LAK on r²SCAN geometries gives a Ga atom (with a share of the trapped electrons; neighbours O at 1.86, 1.87 and 1.90 Å; nearest metal Ga at 2.37 Å; 4.18 Å from the defect) at interstitial H (charge -1; as a hydroxyl; nearest metals Ga at 2.3 Å, Ga at 2.6 Å, In at 2.9 Å, Ga at 2.9 Å and Zn at 3.0 Å) in melt-quenched amorphous InGaZnO₄ (quench rate 270 K/ps) (remark: such values missed their lab check; a learned potential made the glass; metals trap two of the electrons, and in HSE06 such forms are almost never as stable as charge +1; includes a lasting rearrangement of the glass; the sign means little, as η is near 1) a quadrupole coupling C_Q of ⁷¹Ga of -17.2 MHz and a field-gradient asymmetry η of 0.85. RPBE on r²SCAN+rVV10 geometries predicts that the Mo(111)/Pca2_1-ZrO₂(111)/Mo(111) junction in short circuit (6 cation planes thick, bcc Mo strained to fit the film, abrupt single-domain model, polarization counted from cubic fluorite) (remark: the same calculation in r2SCAN+rVV10 missed its lab check; the electrode is strained by up to 6.8%; includes any change in the interface's bonding) has a change in the electron barrier on polarization switching (pointing away from the electrode minus toward it) of -0.30 eV. r²SCAN+rVV10//rev-vdW-DF2 gives Al(CH₃)₃Cl_ads + Rh(PF₃)₂_ads → Rh(CH₃)(PF₃)₂_ads + Al(CH₃)₂Cl_ads over Rh(111) (remark: the same calculation in rev-vdW-DF2 missed its lab check; a pose with a barely broken bond is lower; a lower path, on which other bonds change too, may exist; only an estimate, as no saddle converged; the slab's lower magnetic state isn't used) an activation barrier from the separately adsorbed reactants of 0.15 eV. HISS predicts that a tungsten dopant on a gallium site (W_Ga) in gallium nitride (GaN) (net spin 0 μB at charge +3 and 1 μB at charge +2) (remark: such values missed their lab check) has a vertical emission energy if radiative (electron capture at charge +3) of 1.65 eV, a vertical photoionization energy (electron release from charge +2) of 3.11 eV, a vertical emission energy if radiative (hole capture at charge +2) of 0.94 eV and a vertical photoionization energy (hole release from charge +3) of 2.41 eV. HISS gives self-trapped holes (peroxide, charge state +2) in amorphous In-Ga-O (In:Ga = 1:1) (on atoms within a few Å of an O site at the top of the valence band, originally bonded to In at 2.00 Å, In at 2.04 Å) (remark: a learned potential made the glass; not checked against measurements, and a related check on crystals missed; one site in one model; includes a lasting rearrangement of the glass) a transition level below conduction band (+2/0) of 2.03 eV and a transition level above valence band (+2/0) of 1.47 eV. r²SCAN ΔSCF on r²SCAN+rVV10 geometries gives a surface Ti atom (bonded to 5 N, and to F of the adsorbate; 0.2 Å above the adsorbate-free surface's top heavy atom) beside the adsorbed product of the step MoF6 → MoF5* + F* on pristine TiN (100) facet (coverage 0.86 per nm²) (remark: its lab check passed, but had no case like this; the program warned about the relaxation's electronic state; may be in another magnetic state; the product may have lower forms; may include a change of magnetic state) a core-level Ti 2p3/2 binding-energy shift (relative to the substrate's own line) of -0.25 eV and a final-state (screening) part of the Ti 2p3/2 shift (relative to the substrate's own line) of -1.08 eV. DFT (r2SCAN) gives a hydrogen interstitial defect complexed with a hydrogen interstitial defect (Hᵢ–Hᵢ) in monoclinic hafnium oxide (net spin 0 μB at charge 0 and 1 μB at charge -1) (remark: one charge is never the lowest (negative U); one charge would lose its carrier to a band; this method missed its lab check) a transition level above valence band (0/-1) of 4.67 eV and a transition level below conduction band (0/-1) of -0.08 eV. transition-state theory on optB88-vdW//r²SCAN+rVV10 gives the reaction C7H18NO2Si* + H* → C3H9N + C4H10O2Si* at a full inhibitor layer of (3-aminopropyl)triethoxysilane (bound by APTES + H* → SiC7H18NO2* + C2H6O; 1.4 per nm²) on amorphous SiO₂ with 4.1×10¹⁴ OH/cm² (1.45 nm² cell) (remark: r2SCAN+rVV10 missed its lab check on layers' densities and losses; one patch of a glass that a learned potential made; the slab has a lower form) a log10 of the rate constant of desorption of the gaseous product in s⁻¹ (250 °C) of 11.3. rev-vdW-DF2//r²SCAN+rVV10 predicts that Si₀.₅Ge₀.₅(100)-(2×1), with one Cl on each dimer atom, after replacing 1.6 Cl per nm² by F (1.23 nm² cell) (remark: one random arrangement of the alloy; r2SCAN+rVV10 missed its lab check on level shifts) has a shift of the vacuum level from the unmodified surface (against the potential deep in the slab) of 0.14 eV. r²SCAN ΔSCF on r²SCAN+rVV10 geometries predicts that a Si atom (in H2ISi; bonded to 2 H and I, and to Ta of the surface) of reacted SiH2I2 (split into H2ISi (on Ta) and I (on Ta)) on distorted cubic TaN(100) without adsorbates (coverage 0.65 per nm²) (remark: its lab check passed, but had no case like this; the thin slab distorts; the surface is metastable, as it has a lower form; the slab is probably too thin, so it may be 0.4 eV off; other products may be lower) has a core-level Si 2p3/2 binding energy (from the Fermi level, calibrated to one measured line) of 100.14 eV. ωB97M-V/SMD//B3LYP-D4 with no outer waters predicts that the aqueous [Cu(S₂O₃)(H₂O)₃]⁻ ion (roughly seesaw, singlet, ligand bound by 1 S; ligand, in any protonation state: thiosulfate) has an intrinsic atomic orbital charge on Cu of 0.65 e, an intrinsic atomic orbital charge on the S2O3 ligand of -1.65 e, a mean intrinsic atomic orbital charge per water ligand of 0.00 e and an intrinsic atomic orbital charge on the most positive H of 0.434 e. CCSD(T)//ωB97X-D3(BJ) predicts that the gas-phase reaction e + AlClI → AlI + Cl⁺ + 2e (remark: not checked against measurements) has a thermochemical threshold energy at 0 K of 15.94 eV. PBEsol ΔSCF on HSE06 geometries predicts that an O atom (bonded to 1 H at 0.96 Å and 1 Si at 1.60 Å with an angle of 119°; 4.8 Å from the defect's centre; 3.5 Å into the amorphous SiO2 from the interface at the Si face (0001) of 4H-SiC) at an O vacancy (charge 0; 3.8 Å into the amorphous SiO2 from the interface at the C face (000-1) of 4H-SiC) in a stack of SiO₂ on the {0001} faces of 4H-SiC (remark: atoms' shifts narrowly missed their lab check; one small model of the interface) has a core-level O 1s binding-energy shift (relative to the mean line inside the amorphous SiO2 without the defect) of -0.37 eV, an initial-state part of the O 1s shift (relative to the mean line inside the amorphous SiO2 without the defect) of -0.58 eV and a final-state (screening) part of the O 1s shift (relative to the mean line inside the amorphous SiO2 without the defect) of 0.21 eV. HISS predicts that the bismuth–vacancy pair (E center) (Bi_Si–V_Si) in silicon (Si) (net spin 2 μB at charge +1 and 1 μB at charge 0) (remark: the spin is unsure; may be a broken-symmetry spin state; such values missed their lab check) has a vertical emission energy if radiative (electron capture at charge +1) of 1.00 eV, a vertical photoionization energy (electron release from charge 0) of 1.25 eV, a vertical emission energy if radiative (hole capture at charge 0) of 0.17 eV and a vertical photoionization energy (hole release from charge +1) of 0.42 eV. RPBE//r²SCAN+rVV10 gives the reaction HfCl* + F* + SiCl4(g) → HfCl2* + SiFCl3(g) at a top Hf atom (originally bonded to 6 F) on amorphous HfF₄ (a-HfF₄) (1.39 nm² cell) (remark: not checked against measurements; one site of one small amorphous model) a reaction energy of the ligand's uptake of -0.05 eV. r²SCAN+rVV10//rev-vdW-DF2 predicts that the NO overlayer on ZrSi₂(021) (Si termination, c < a < b) (0.92 nm² cell) (remark: not checked against measurements; the surface itself rearranges; at best metastable in rev-vdW-DF2; lies above a mixture of thinner and denser layers in rev-vdW-DF2) has a mean adsorption energy per adsorbate (negative if bound) (4.4 per nm²) of -2.44 eV and a mean adsorption energy per adsorbate (negative if bound) (6.6 per nm²) of -2.43 eV. r²SCAN-D4//PBE0-D3(BJ) predicts that the gas-phase reaction Hf(OMe)4(OMe2) → Hf(OMe)4 + Me2O (remark: not checked against measurements) has a bond dissociation enthalpy at 298 K of 46.1 kJ/mol. B2GP-PLYP-D3(BJ)//ωB97X-D3(BJ) gives the gas-phase dissociation Ta(NtBu)(NEtMe)2 → Ta(NEtMe)2 + NtBu (remark: not checked against measurements) a bond dissociation energy at 0 K of 6.14 eV. ωB97M-V/C-PCM//B3LYP-D4 predicts that the aqueous cleavage of the Si-O bond of Si(CH=CH2)(OH)2-OSiH3 (a cluster model of a low-k film or a silane's monolayer) by H3PO4 (3 further explicit waters, etchant at 1 mol/L, associative path) (remark: this method missed its lab check) has a Gibbs energy of the reactant complex relative to the separated reactants (25 °C) of 14.9 kJ/mol, a Gibbs energy of the first transition state relative to the separated reactants (Si-O forms, 25 °C) of 50.0 kJ/mol, a Gibbs energy of the first intermediate relative to the separated reactants (adduct, 25 °C) of 46.9 kJ/mol, a Gibbs energy of the second transition state relative to the separated reactants (H transfer, 25 °C) of 83.1 kJ/mol, a Gibbs energy of the second intermediate relative to the separated reactants (adduct, 25 °C) of 65.7 kJ/mol and a Gibbs energy of the product complex relative to the separated reactants (25 °C) of 19.9 kJ/mol. LAK on r²SCAN geometries gives beta-Ga₂O₃ (C2/m) containing 1.6×10²¹ tungsten atoms per cubic centimeter in place of 4.17% of its gallium atoms (periodic array of neutral dopants, site beside 6 O, at the undoped r2SCAN lattice, site symmetry m, no spin-orbit coupling) (remark: not checked against measurements; dopant states pin the Fermi level, so the carrier count is an estimate) a Fermi level above the conduction band edge (undoped host with as many electrons in rigid bands) of 0.237 eV and a density of states at the Fermi level (undoped host with as many electrons in rigid bands) of 5.3e+20 per eV per cm³. RPBE gives Ru migration by the vacancy mechanism in α-Ti (space group P63/mmc) (path: the lowest for long-range travel, on Ti's site, paired with a vacancy of Ti) (remark: a rival form or path lies close; the same calculation in PBEsol missed its lab check) a lowest principal value of the saddle's elastic dipole less the ground state's orientation average (positive if it expands the crystal) of -4.0 eV, a middle principal value of the saddle's elastic dipole less the ground state's orientation average (positive if it expands the crystal) of 0.7 eV and a highest principal value of the saddle's elastic dipole less the ground state's orientation average (positive if it expands the crystal) of 3.3 eV. LAK on r²SCAN geometries predicts that a Ga atom (neighbours O at 1.80, 1.80 and 1.86 Å; nearest metal Ga at 3.04 Å; 1.74 Å from the defect) at an O vacancy (charge +1; the missing O was bonded to 2 In and 1 Ga; nearest metals Ga at 1.7 Å, In at 2.0 Å, In at 2.1 Å, In at 3.1 Å and Ga at 3.2 Å) in a-In–Ga–Zn–O with cation ratio In:Ga:Zn = 4:2:3 (remark: not checked against measurements; a learned potential made the glass; the isotropic part lacks core polarization; this form is never the stable one in HSE06) has an isotropic ⁶⁹Ga hyperfine coupling of 567 MHz, a principal ⁶⁹Ga hyperfine value (smallest in size) of 530 MHz, a principal ⁶⁹Ga hyperfine value (middle in size) of 532 MHz and a principal ⁶⁹Ga hyperfine value (largest in size) of 638 MHz. DFT-PBEsol predicts that wurtzite AlN with Sr on 12.5% of the cation sites and Zr on 12.5% of the cation sites (stress-free, one quasi-random Al36Sr6Zr6N48 cell) has a static permittivity perpendicular to c (at fixed strain) of 11.03 and a static permittivity along c (at fixed strain) of 13.04. PBE0-D3(BJ) predicts that the gas-phase reaction TaCl3(OiPr)2 → TaCl2(OiPr)2 + Cl has a Ta-Cl distance to the leaving ligand in the reactant of 2.386 Å, a total Wiberg-Mayer bond order to the leaving ligand of 0.76, a relaxed force constant of the bond that breaks of 166 N/m, a Bader charge on the leaving ligand in the reactant of -0.63 e and an electronic dissociation energy to unrelaxed fragments of 503 kJ/mol.